Simulation summary

RuO2 (P42/mnm); vdW-DF3-opt2; spin moment of Ru: 0.00 μB